hydroxylated α-Al2O3(0001), with 15.3 bridging OH per nm², C atom (in C6H17HfN2O; bonded to 3 H and N; one of 2 alike) of the adsorbed product of the step O-Hf(NEtMe)3* + H2O → O-Hf(NEtMe)2(OH)* + HNEtMe (earlier: Hf(NEtMe)4 binds at O-H and loses NEtMe as HNEtMe), coverage 0.73 per nm² / r²SCAN+rVV10 (remark: the product may have lower forms) / d_min(C–H): 1.09 Å / longest C–H bond length: 1.10 Å / carbon–nitrogen bond length: 1.45 Å / z − z(top heavy atom of the adsorbate-free surface): 2.8 Å
0.25 ML O(hcp)/Ru(0001)-(2×2), C atom (bonded to 2 H, N and C) of intact adsorbed BuNH2, adsorbate coverage of 0.99 per nm² / r²SCAN+rVV10 / d_min(C–H): 1.09 Å / longest C–H bond length: 1.10 Å / carbon–nitrogen bond length: 1.49 Å / C-C bond distance: 1.51 Å / z − z(top heavy atom of the adsorbate-free surface): 2.0 Å
AlN(0001), with NH2 on three in four of the top Al atoms and NH3 on the rest, C atom (bonded to 3 H and Al; one of 3 alike) of intact adsorbed AlMe3, coverage 1.00 per nm² / r²SCAN+rVV10 (remark: the slab has an unscreened polarization field) / d_min(C–H): 1.09 Å / longest C–H bond length: 1.10 Å / carbon–aluminum bond length: 1.99 Å / z − z(top heavy atom of the adsorbate-free surface): 2.8 Å
adsorbate-free Ir(111), C atom (bonded to 3 H and C; C-C 1.52 Å; 3.0 Å above the adsorbate-free surface's top heavy atom) of intact adsorbed AlEt3, adsorbate coverage of 0.98 per nm² / r²SCAN+rVV10 (remark: partly dissociated, with a bond stretched by over 18%) / d_min(C–H): 1.09 Å / longest C–H bond length: 1.10 Å
bare NiSi(010), in the setting Pnma, whose b is the shortest axis, C atom (bonded to 3 H and Zn, and to Ni of the surface) of intact adsorbed ZnMe2, coverage 0.89 per nm² / r²SCAN+rVV10 (remark: the thin slab distorts; the surface is metastable, as it has a lower form; at best metastable, as a reacted form is lower) / d_min(C–H): 1.09 Å / longest C–H bond length: 1.10 Å / carbon–zinc bond length: 2.08 Å / C–Ni(surf) bond length: 2.23 Å / z − z(top heavy atom of the adsorbate-free surface): 2.4 Å
bare (100) face of MgO, C atom (bonded to 3 H and N; one of 6 alike) of intact adsorbed ZrCp(NMe2)3, adsorbate coverage of 0.71 per nm² / r²SCAN+rVV10 (remark: a bond of the surface opens) / d_min(C–H): 1.09 Å / longest C–H bond length: 1.10 Å / carbon–nitrogen bond length: 1.46 Å / z − z(top heavy atom of the adsorbate-free surface): 2.7 Å
clean C54-TiSi2(001) slab, C atom (bonded to 3 H and N; one of 3 alike) of intact adsorbed NMe3, adsorbate coverage of 0.64 per nm² / r²SCAN+rVV10 (remark: the thin slab distorts; the surface is metastable, as it has a lower form) / d_min(C–H): 1.09 Å / longest C–H bond length: 1.10 Å / carbon–nitrogen bond length: 1.48 Å / z − z(top heavy atom of the adsorbate-free surface): 3.1 Å
a-InGaZnO4 (6.9 OH/nm²), C atom (bonded to 2 H, C and In; one of 3 alike) of intact adsorbed InEt3, adsorbate coverage of 0.86 per nm² / r²SCAN+rVV10 (remark: one small patch, and a learned potential made the glass; the surface is metastable, as it has a lower form) / d_min(C–H): 1.09 Å / longest C–H bond length: 1.10 Å / C-C bond distance: 1.53 Å / carbon–indium bond length: 2.20 Å / z − z(top heavy atom of the adsorbate-free surface): 1.7 Å
amorphous Si3N4 with 4.3 NH2 and 4.3 NH per nm², C atom (bonded to 3 H and N; one of 8 alike) of intact adsorbed Ti(NMe2)4, coverage 0.86 per nm² / r²SCAN+rVV10 (remark: one small patch, and a learned potential made the glass; the surface is metastable, as it has a lower form; partly dissociated, with a bond stretched by over 18%; a bond of the surface opens) / d_min(C–H): 1.09 Å / longest C–H bond length: 1.10 Å / carbon–nitrogen bond length: 1.45 Å / z − z(top heavy atom of the adsorbate-free surface): 1.4 Å
bare TiN(100), C atom (bonded to 3 H and C) of intact adsorbed BuSH, coverage 0.86 per nm² / r²SCAN+rVV10 / d_min(C–H): 1.09 Å / longest C–H bond length: 1.10 Å / C-C bond distance: 1.52 Å / z − z(top heavy atom of the adsorbate-free surface): 3.4 Å
amorphous SiO2 with 4.1 OH per nm², C atom (in C11H24N3Zr; bonded to 3 H and N; C-N 1.44 Å; one of 2 alike) of reacted ZrCp(NMe2)3 (turned into C11H24N3Zr (with H from the slab, on O)), coverage 0.69 per nm² / r²SCAN+rVV10 (remark: one small patch, and a learned potential made the glass; the surface is metastable, as it has a lower form; other products may be lower) / d_min(C–H): 1.09 Å / longest C–H bond length: 1.10 Å / z − z(top heavy atom of the adsorbate-free surface): 2.8 Å
bare Cu(111), C atom (bonded to 3 H and N; one of 3 alike) of intact adsorbed NMe3, coverage 1.14 per nm² / r²SCAN+rVV10 / d_min(C–H): 1.09 Å / longest C–H bond length: 1.10 Å / carbon–nitrogen bond length: 1.47 Å / z − z(top heavy atom of the adsorbate-free surface): 2.9 Å